Calculated properties

cubic Mg6GeO8 (space group Fm-3m) was studied in MACE-MPA-0 (machine-learned potential), where its isotropic shear modulus μ (Hill approximation) equals 94.79 GPa, its VRH Young's modulus equals 229.3 GPa, its C11 equals 228.1 GPa, its C12 equals 83.55 GPa, its C44 equals 113.6 GPa and its Hill-averaged Poisson ratio equals 0.210.
Within PET-OMat-S (machine-learned potential), monoclinic Ru5MoTaW (space group Cm) is found to have an isotropic shear modulus μ (Hill approximation) of 96.47 GPa, a VRH Young's modulus of 257.8 GPa, an ω_max(Γ) of the simulation cell of 248.8 1/cm, an energy relative to the composition-weighted average of WMo2Ru5 and WTa2Ru5 in their Fmm2 forms of 5.025 meV atom⁻¹, a Hill-averaged Poisson ratio of 0.336 and a polycrystalline longitudinal sound velocity of 5.392 km s⁻¹.